## GeSeTe (I212121)
HLE16 results
strong-absorption onset (α = 10 μm⁻¹): 1.672 eV
spectral reflectance at 589 nm: 33.36 %
optical constant n at 589 nm: 2.920
k (589 nm): 1.470
optical constant n at 193 nm: 1.534
k (193 nm): 1.758

## cadmium magnesium zinc oxide (CdMg3ZnO5) (No. 1)
DFT-r2SCAN results
strong-absorption onset (α = 10 μm⁻¹): 3.553 eV
spectral reflectance at 589 nm: 10.64 %
optical constant n at 589 nm: 1.968
k (589 nm): 0.001
optical constant n at 193 nm: 1.974
k (193 nm): 0.308

## Sn4Hg2SeS2Te3 (No. 6)
GW (G₀W₀@r2SCAN) results
strong-absorption onset (α = 10 μm⁻¹): 1.386 eV
spectral reflectance at 589 nm: 50.69 %
optical constant n at 589 nm: 4.122
k (589 nm): 2.683
optical constant n at 193 nm: 1.330
k (193 nm): 1.795

## strontium bismuth oxide (SrBi2O6) (No. 162), Nb-on-Bi substitution (Nb_Bi), 16.7% Nb
DFT-r2SCAN results
strong-absorption onset (α = 10 μm⁻¹): 2.809 eV
spectral reflectance at 589 nm: 16.31 %
optical constant n at 589 nm: 2.355
k (589 nm): 0.021
k (193 nm): 0.650

## Zn6TeSe5 (No. 5)
DFT-r2SCAN results
strong-absorption onset (α = 10 μm⁻¹): 2.923 eV
spectral reflectance at 589 nm: 28.89 %
optical constant n at 589 nm: 3.319
k (589 nm): 0.133
optical constant n at 193 nm: 1.703
k (193 nm): 2.321

## Mg4NbSbAs6 (No. 8)
DFT-r2SCAN results
strong-absorption onset (α = 10 μm⁻¹): 1.621 eV
spectral reflectance at 589 nm: 36.80 %
optical constant n at 589 nm: 3.523
k (589 nm): 1.356
optical constant n at 193 nm: 1.600
k (193 nm): 2.014

## zirconium molybdenum tungsten oxide (Zr2Mo3WO16) (No. 1)
DFT-PBEsol results
strong-absorption onset (α = 10 μm⁻¹): 3.364 eV
spectral reflectance at 589 nm: 19.55 %
optical constant n at 589 nm: 2.585
k (589 nm): 0.000
optical constant n at 193 nm: 2.066
k (193 nm): 1.291

## Sb4SiSe4S4 (No. 44)
DFT-PBEsol results
strong-absorption onset (α = 10 μm⁻¹): 1.544 eV
spectral reflectance at 589 nm: 43.03 %
optical constant n at 589 nm: 4.614
k (589 nm): 0.936
optical constant n at 193 nm: 1.257
k (193 nm): 1.829

## HfTeSCl2 (No. 8)
DFT-r2SCAN results
strong-absorption onset (α = 10 μm⁻¹): 1.928 eV
spectral reflectance at 589 nm: 27.41 %
optical constant n at 589 nm: 2.964
k (589 nm): 0.788
optical constant n at 193 nm: 1.926
k (193 nm): 1.011

## SiSbTe2S (No. 1)
r2SCAN+D3(BJ) results
strong-absorption onset (α = 10 μm⁻¹): 1.558 eV
spectral reflectance at 589 nm: 44.71 %
optical constant n at 589 nm: 4.398
k (589 nm): 1.637
optical constant n at 193 nm: 1.521
k (193 nm): 1.950

## CdAl4Sb2As2Se (Pm)
DFT-HSE06 results
strong-absorption onset (α = 10 μm⁻¹): 2.779 eV
spectral reflectance at 589 nm: 30.41 %
optical constant n at 589 nm: 3.455
k (589 nm): 0.111
optical constant n at 193 nm: 1.386
k (193 nm): 2.595

## Cu2CdGeSe2S2 (No. 42)
SCAN+rVV10 results
strong-absorption onset (α = 10 μm⁻¹): 1.513 eV
spectral reflectance at 589 nm: 27.18 %
optical constant n at 589 nm: 2.839
k (589 nm): 0.926
optical constant n at 193 nm: 2.257
k (193 nm): 1.721

## Ag2HgSiS4 (No. 31)
MS0 results
strong-absorption onset (α = 10 μm⁻¹): 2.436 eV
spectral reflectance at 589 nm: 23.75 %
optical constant n at 589 nm: 2.881
k (589 nm): 0.228
optical constant n at 193 nm: 2.176
k (193 nm): 1.471

## KTaO3 (Pm-3m), As substituting for Ta, 25% As
DFT-r2SCAN results
strong-absorption onset (α = 10 μm⁻¹): 3.862 eV
spectral reflectance at 589 nm: 15.49 %
optical constant n at 589 nm: 2.298
k (589 nm): 0.000
optical constant n at 193 nm: 1.171

## Sb2OS2 (Cmc21)
DFT-HSE06 results
strong-absorption onset (α = 10 μm⁻¹): 2.280 eV
spectral reflectance at 589 nm: 35.19 %
optical constant n at 589 nm: 3.904
k (589 nm): 0.207
optical constant n at 193 nm: 1.445
k (193 nm): 2.168
experimental value: Sb2OS2 (kermesite, P-1): refractive index = 2.75 (at 589 nm, anisotropic crystal)

## Ca4GeTe4S (No. 79)
DFT-HSE06 results
strong-absorption onset (α = 10 μm⁻¹): 3.171 eV
spectral reflectance at 589 nm: 23.28 %
optical constant n at 589 nm: 2.865
k (589 nm): 0.000
optical constant n at 193 nm: 1.945
k (193 nm): 1.962

## wurtz-stannite Ag2HgGeS4 (No. 31)
HSE12s results
strong-absorption onset (α = 10 μm⁻¹): 2.931 eV
spectral reflectance at 589 nm: 22.77 %
optical constant n at 589 nm: 2.800
k (589 nm): 0.248
optical constant n at 193 nm: 2.358
k (193 nm): 1.394

## CdBiAsO5 (No. 2)
DFT-HSE06 results
strong-absorption onset (α = 10 μm⁻¹): 5.095 eV
spectral reflectance at 589 nm: 11.18 %
optical constant n at 589 nm: 2.004
k (589 nm): 0.000
optical constant n at 193 nm: 2.277
k (193 nm): 1.020

## Ag2SiSTe2 (No. 36)
MN12-SX results
strong-absorption onset (α = 10 μm⁻¹): 2.391 eV
spectral reflectance at 589 nm: 29.81 %
optical constant n at 589 nm: 3.404
k (589 nm): 0.055
optical constant n at 193 nm: 2.103
k (193 nm): 1.827

## SnZnSe2 (Pmn21)
r2SCAN+rVV10 results
remark: doubtful: so small a gap may close between the k-points
strong-absorption onset (α = 10 μm⁻¹): 1.455 eV
spectral reflectance at 589 nm: 44.93 %
optical constant n at 589 nm: 4.165
k (589 nm): 1.891
optical constant n at 193 nm: 1.694
k (193 nm): 1.851

## ramsdellite titania (No. 62)
revPBE0 results
strong-absorption onset (α = 10 μm⁻¹): 5.232 eV
spectral reflectance at 589 nm: 14.73 %
optical constant n at 589 nm: 2.246
k (589 nm): 0.000
optical constant n at 193 nm: 2.714
k (193 nm): 1.476
experimental value: TiO2 (phase not stated): refractive index = 2.9 (at 488 nm, 298 K)

## ruthenium osmium phosphide (Ru2OsP12) (No. 1)
DFT-PBEsol results
strong-absorption onset (α = 10 μm⁻¹): 1.791 eV
spectral reflectance at 589 nm: 46.37 %
optical constant n at 589 nm: 5.072
k (589 nm): 0.980
optical constant n at 193 nm: 1.910
k (193 nm): 3.111

## Mg2AgGaSe3S (No. 8)
DFT-HSE06 results
strong-absorption onset (α = 10 μm⁻¹): 3.769 eV
spectral reflectance at 589 nm: 16.30 %
optical constant n at 589 nm: 2.354
k (589 nm): 0.000
optical constant n at 193 nm: 2.709
k (193 nm): 1.360

## iridium rhodium phosphide (Ir3RhP8) (No. 1)
LC-ωPBE results
strong-absorption onset (α = 10 μm⁻¹): 6.487 eV
spectral reflectance at 589 nm: 23.63 %
optical constant n at 589 nm: 2.892
k (589 nm): 0.000
optical constant n at 193 nm: 4.126
k (193 nm): 0.075

## calcium hydride (CaH2) (No. 225)
DFT-HSE06 results
strong-absorption onset (α = 10 μm⁻¹): 4.672 eV
spectral reflectance at 589 nm: 9.450 %
optical constant n at 589 nm: 1.888
k (589 nm): 0.000
optical constant n at 193 nm: 1.493
k (193 nm): 1.021

## Ag3TeS3F (No. 160)
DFT-r2SCAN results
strong-absorption onset (α = 10 μm⁻¹): 2.074 eV
spectral reflectance at 589 nm: 30.18 %
optical constant n at 589 nm: 3.334
k (589 nm): 0.564
optical constant n at 193 nm: 1.719
k (193 nm): 1.005

## Hg2Be3Se3Te2 (No. 8)
mTASK results
strong-absorption onset (α = 10 μm⁻¹): 2.683 eV
spectral reflectance at 589 nm: 22.88 %
optical constant n at 589 nm: 2.822
k (589 nm): 0.165
optical constant n at 193 nm: 2.722
k (193 nm): 1.246

## Sr2Y2Cu2SeSTe4 (No. 38)
B3LYP results
strong-absorption onset (α = 10 μm⁻¹): 3.353 eV
spectral reflectance at 589 nm: 24.09 %
optical constant n at 589 nm: 2.928
k (589 nm): 0.003
optical constant n at 193 nm: 2.312
k (193 nm): 1.940

## cesium magnesium silver sulfide (CsMgAgS2) (No. 67)
DFT-PBEsol results
strong-absorption onset (α = 10 μm⁻¹): 3.275 eV
spectral reflectance at 589 nm: 18.46 %
optical constant n at 589 nm: 2.506
k (589 nm): 0.002
optical constant n at 193 nm: 1.736
k (193 nm): 1.321

## indium gallium nitride (In2GaN3) (No. 157)
DFT-PBEsol results
strong-absorption onset (α = 10 μm⁻¹): 1.962 eV
spectral reflectance at 589 nm: 22.85 %
optical constant n at 589 nm: 2.701
k (589 nm): 0.553
optical constant n at 193 nm: 2.167

## Al3GaGe2O10 (No. 34)
DFT-HSE06 results
strong-absorption onset (α = 10 μm⁻¹): 6.864 eV
spectral reflectance at 589 nm: 6.215 %
optical constant n at 589 nm: 1.664
k (589 nm): 0.000
optical constant n at 193 nm: 1.926
k (193 nm): 0.070

## La4Cu4S7O (No. 160)
DFT-HSE06 results
strong-absorption onset (α = 10 μm⁻¹): 2.835 eV
spectral reflectance at 589 nm: 20.38 %
optical constant n at 589 nm: 2.646
k (589 nm): 0.000
optical constant n at 193 nm: 2.092
k (193 nm): 1.273